Calculated properties

transition-state theory on r2SCAN+rVV10 predicts that the reaction Zr(NMe2)4 → Zr(NMe2)3* + NMe2* (Zr(NMe2)4 = tetrakis(dimethylamido)zirconium) on amorphous Al<sub>2</sub>O<sub>3</sub> with 7.2 OH/nm² (1.11 nm² surface unit cell, gas-phase pressure of 10 Pa) (remark: this method missed its lab check on sticking probabilities; crowded by its periodic images; includes a surface proton's move; one patch of a glass that a learned potential made; other bonds change too; the product can fall back, so it assumes a further step that takes 1 s; the saddle may be that of another motion; the slab has a lower form; with estimated vibrations) has a common logarithm of the net per-site reaction rate in s⁻¹ at 150 °C, competition from other reactions ignored of -9.9, a common logarithm of the net per-site reaction rate in s⁻¹ at 250 °C, competition from other reactions ignored of -8.6, a common logarithm of the net per-site reaction rate in s⁻¹ at 350 °C, competition from other reactions ignored of -10.3 and a common logarithm of the net per-site reaction rate in s⁻¹ at 450 °C, competition from other reactions ignored of -11.8.
transition-state theory on r2SCAN+rVV10 predicts that the reaction O-[C4H12NSi]* + Ru(EtCp)(dmpd) → O-Ru(EtCp)* + [C4H12NSi]dmpd (Ru(EtCp)(dmpd) = (2,4-dimethylpentadienyl)(ethylcyclopentadienyl)ruthenium) at a full inhibitor layer of bis(dimethylamino)dimethylsilane (bound by SiMe2(NMe2)2 + H* → SiC4H12N* + C2H7N; 0.7 per nm²) on SiOCH model surface of methylated a-SiO<sub>2</sub> (2.8 Si-CH<sub>3</sub>/nm², 1.4 OH/nm²) (1.45 nm² surface unit cell, gas-phase pressure of 10 Pa) (remark: not checked against measurements; a higher saddle may lie on the way; one patch of a glass that a learned potential made; the slab may have a lower form; with estimated vibrations) has a common logarithm of the net per-site reaction rate in s⁻¹ at 150 °C, competition from other reactions ignored of -32.6, a common logarithm of the net per-site reaction rate in s⁻¹ at 250 °C, competition from other reactions ignored of -26.6 and a common logarithm of the net per-site reaction rate in s⁻¹ at 350 °C, competition from other reactions ignored of -22.6.
transition-state theory on optB88-vdW//r2SCAN+rVV10 gives the reaction O-H* + Hf(NEtMe)4 → O-Hf(NEtMe)3* + HNEtMe (Hf(NEtMe)4 = tetrakis(ethylmethylamido)hafnium) at a full inhibitor layer of (dimethylamino)trimethylsilane (bound by SiMe3(NMe2) + H* → SiC3H9* + C2H7N; 2.5 per nm²), less one molecule per cell, on amorphous HfO2 with 6.7 OH per nm² (1.19 nm² cell, gas at 10 Pa) (remark: not checked against measurements; crowded by its periodic images; one patch of a glass that a learned potential made; the top may be a constrained point on the way into the layer; with estimated vibrations) a common logarithm of the net per-site reaction rate in s⁻¹ at 150 °C, competition from other reactions ignored of -1.1, a common logarithm of the net per-site reaction rate in s⁻¹ at 250 °C, competition from other reactions ignored of -1.7 and a common logarithm of the net per-site reaction rate in s⁻¹ at 350 °C, competition from other reactions ignored of -2.8.
transition-state theory on rev-vdW-DF2//r2SCAN+rVV10 gives the reaction [C2H3O2]* + Ti(NMe2)4 → NMe2* + [C2H3O2]Ti(NMe2)3 (Ti(NMe2)4 = tetrakis(dimethylamido)titanium) at a full inhibitor layer of acetic acid (bound by AcOH + NH2* → C2H3O2* + NH3; 4.3 per nm²) on amorphous Si<sub>3</sub>N<sub>4</sub> surface with 4.3 NH<sub>2</sub> nm⁻² and 4.3 NH nm⁻² (1.16 nm² surface unit cell, gas-phase pressure of 10 Pa) (remark: not checked against measurements; its edge-sharing tetrahedra may be unusually reactive; one patch of a glass that a learned potential made; the slab has a lower form; with estimated vibrations) a common logarithm of the net per-site reaction rate in s⁻¹ at 150 °C, competition from other reactions ignored of -33.3, a common logarithm of the net per-site reaction rate in s⁻¹ at 250 °C, competition from other reactions ignored of -27.9 and a common logarithm of the net per-site reaction rate in s⁻¹ at 350 °C, competition from other reactions ignored of -24.1.
transition-state theory on optB88-vdW//r2SCAN+rVV10 predicts that the reaction TiI4 → TiI3* + I* on clean Ru(0001) (1.01 nm² surface unit cell, gas-phase pressure of 10 Pa) (remark: r2SCAN+rVV10 missed its lab check on sticking probabilities; a lower path may exist; other bonds change too) has a common logarithm of the net per-site reaction rate in s⁻¹ at 150 °C, competition from other reactions ignored of 4.0, a common logarithm of the net per-site reaction rate in s⁻¹ at 250 °C, competition from other reactions ignored of 4.0, a common logarithm of the net per-site reaction rate in s⁻¹ at 350 °C, competition from other reactions ignored of 4.0 and a common logarithm of the net per-site reaction rate in s⁻¹ at 450 °C, competition from other reactions ignored of 3.9.
transition-state theory on rev-vdW-DF2//r2SCAN+rVV10 gives the reaction [C3H9O3Si]* + Hf(NMe2)4 → NMe2* + [C3H9O3Si]Hf(NMe2)3* (Hf(NMe2)4 = tetrakis(dimethylamido)hafnium) at a full inhibitor layer of trimethoxy(phenyl)silane (bound by SiPh(OMe)3 → SiC9H13O3* + ½ H2; 1.3 per nm²) on clean W(110) (1.48 nm² surface unit cell, gas-phase pressure of 10 Pa) (remark: not checked against measurements; from a constrained structure, not a true saddle; the product can fall back, so it assumes a further step that takes 1 s; with estimated vibrations) a common logarithm of the net per-site reaction rate in s⁻¹ at 150 °C, competition from other reactions ignored of -10.7, a common logarithm of the net per-site reaction rate in s⁻¹ at 250 °C, competition from other reactions ignored of -9.9 and a common logarithm of the net per-site reaction rate in s⁻¹ at 350 °C, competition from other reactions ignored of -10.0.